crystal & system & functional & remark & result \\
\hline
a-HfO$_{2}$ with an OH site density of 6.7 sites/nm² & reaction O-H* + Hf(NMe2)4 → O-Hf(NMe2)3* + HNMe2 (Hf(NMe2)4 = tetrakis(dimethylamido)hafnium) at a full inhibitor layer of 1,2-ethanedithiol (bound by ethanedithiol + OH* → C2H5S2* + H2O; 3.3 per nm²), less one molecule per cell,, lateral cell area 1.19 nm², under 10 Pa of gas & transition-state theory on optB88-vdW//r²SCAN+rVV10 & not checked against measurements; from a constrained structure, not a true saddle; one patch of a glass that a learned potential made; with estimated vibrations & log10 of the net rate per site in s⁻¹, ignoring competing reactions (150 °C) 4.1; log10 of the net rate per site in s⁻¹, ignoring competing reactions (250 °C) 4.1; log10 of the net rate per site in s⁻¹, ignoring competing reactions (350 °C) 4.0 \\
clean TiN(100) & reaction C2H5O* → C2H4 + O* + H* at a full inhibitor layer of ethanol (bound by EtOH → C2H5O* + ½ H2; 6.7 per nm²), 1.78 nm² supercell & transition-state theory on r²SCAN+rVV10 & this method missed its lab check on layers' densities and losses; with estimated vibrations & log10 of the rate constant of desorption of the gaseous product in s⁻¹ (250 °C) 12.5 \\